First-principles data

- t-HfO₂ (112) slab in vacuum (P42/nmc, 8 cation layers), HCl adsorbed on both surfaces at 3 per 36 Å² each, indexed to lattice parameters 3.6, 3.6 and 5.2 Å: one-shot HSE06 on r2SCAN+rVV10 orbitals and geometries (remark: not checked against measurements; it may have no barrier to the lower form; sensitive to the arrangement of H; only metastable; the k-mesh can miss a band edge) average ionization potential of the two surfaces 8.74 eV, E_ea averaged over the two sides 3.54 eV, calculated electronic band gap (counting any surface states) 5.21 eV
- free-standing (111) slab of monoclinic (P21/c) ZrO₂ with 5 cation layers, surface loading of 1 NH₃ for every 49 Å² of each face: one-shot HSE06 on r2SCAN+rVV10 orbitals and geometries (remark: this method missed its lab check; sensitive to the arrangement of H; the k-mesh can miss a band edge) depth of the bulk valence band maximum below the average of the two surface vacuum levels 6.79 eV
- free-standing (110) slab of monoclinic (P21/c) Hf₀.₅Zr₀.₅O₂ with 8 cation layers, alternate-plane Hf/Zr ordering, ε_biaxial = +1.5%, bare surfaces: r2SCAN+rVV10 (remark: the same calculation in HSE06 missed its lab check; the k-mesh can miss a band edge) ionization energy (IE) from the bulk VBM to the higher of the two faces' vacuum levels 6.11 eV, bulk-referenced ionization potential on the side with the lower vacuum level 6.08 eV